Calculated properties

formula & space group & theory & remark & result \\
\hline
cubic CsMn(CN)$_3$ & Fm$\bar{3}$m & r2SCAN meta-GGA & - & net moment 0.12 μB/atom \\
wurtzite CdO & - & r2SCAN meta-GGA & - & mean Bader basin volume (Cd) 17.6 Å³; mean Bader basin volume (O) 14.9 Å³ \\
rhombohedral Ca$_4$PtAgAu$_2$ & R$\bar{3}$m & r2SCAN meta-GGA & - & states at the Fermi level per eV per atom of its element (Ca 3d) 0.74; states at the Fermi level per eV per atom of its element (Pt 5d) 0.13; states at the Fermi level per eV per atom of its element (Ag 4d) 0.030; states at the Fermi level per eV per atom of its element (Au 5d) 0.045 \\
monoclinic Ag$_3$Ga(PO$_4$)$_2$ & C2/m & r2SCAN meta-GGA & - & electrons per atom (filled shells, P 3p) 1.1; band centre from the valence band top (filled shells, P 3p) -6.00 eV; electrons per atom (filled shells, O 2p) 5.0; band centre from the valence band top (filled shells, O 2p) -3.72 eV \\
rhombohedral Bi$_2$MgSnO$_6$ & R3 & r2SCAN meta-GGA & - & nearest neighbours (Sn–O) 2.03 Å; nearest neighbours (Mg–O) 2.05 Å; nearest neighbours (Bi–O) 2.27 Å \\
Sr2CoH5 & I4mm & r2SCAN shifted to the HSE06 gap & - & computed onset above band gap 0.34 eV; onset of direct absorption at 10 per μm 1.28 eV; direct absorption at 589 nm 11 per μm; efficiency of an ideal solar cell 0.5 μm thick by direct absorption 21.4 % \\
Ta6NiAu & Pm-3 & r2SCAN meta-GGA & - & absorption of a small sphere in water (400 to 700 nm) 11 μm²/μm³; absorption of a small sphere in water (700 to 1350 nm) 3.3 μm²/μm³ \\
orthorhombic Ba$_3$InP$_3$ & Pnma & r2SCAN+rVV10 & - & mean Bader basin volume (Ba) 28.7 Å³; mean Bader basin volume (In) 22.0 Å³; mean Bader basin volume (P) 36.8 Å³ \\
monoclinic K$_2$YScS$_4$ & P2/m & r2SCAN meta-GGA & - & electrons per atom (filled shells, K 3p) 6.0; band centre from the valence band top (filled shells, K 3p) -13.02 eV; electrons per atom (filled shells, Y 4d) 1.8; electrons per atom (filled shells, Sc 3d) 1.5; electrons per atom (filled shells, S 3p) 5.0; band centre from the valence band top (filled shells, S 3p) -1.62 eV \\
monoclinic Rb$_6$AuH$_2$Cl$_3$ & C2/m & r2SCAN+rVV10 shifted to the HSE06 gap & - & onset of direct absorption at 1 per μm 3.88 eV; computed onset above band gap 0.06 eV; onset of direct absorption at 10 per μm 4.39 eV; direct absorption at 589 nm 0.00 per μm; efficiency of an ideal solar cell 0.5 μm thick by direct absorption 0.1 % \\
monoclinic La$_6$CS$_5$ & C2/m & r2SCAN meta-GGA & - & interband ε2 (0.5 eV) 33; interband ε2 (0.75 eV) 7.9; interband ε2 (1 eV) 2.8; interband ε2 (1.25 eV) 1.5; interband ε2 (1.5 eV) 1.1; interband ε2 (2 eV) 2.8 \\
tetragonal ZrNb$_2$Mo & P4/mmm & r2SCAN meta-GGA & - & nearest neighbours (Nb–Mo) 2.77 Å; nearest neighbours (Zr–Nb) 3.02 Å \\
rhombohedral LaYSeS & R3m & r2SCAN meta-GGA & metallic, and in good metals electrons carry most of the heat & electronic thermal conductivity by Wiedemann Franz at 300 K 22 W/(m K); bulk over shear modulus 2.00; longitudinal sound speed 4.89 km/s; transverse sound speed 2.68 km/s; mean sound speed 2.99 km/s; Debye temperature 305 K; minimum lattice thermal conductivity 0.67 W/(m K) \\
La3ZrAs4 & Cmmm & r2SCAN+rVV10 & - & bulk modulus 83 GPa \\
monoclinic SrCoWO$_6$ & C2 & r2SCAN+U & - & distance to the next valence band of its spin 0.07 eV \\
tetragonal CaAuAl & P4/nmm & r2SCAN meta-GGA & - & interband ε2 (0.5 eV) 32; interband ε2 (0.75 eV) 12; interband ε2 (1 eV) 10; interband ε2 (1.25 eV) 14; interband ε2 (1.5 eV) 15; interband ε2 (2 eV) 16 \\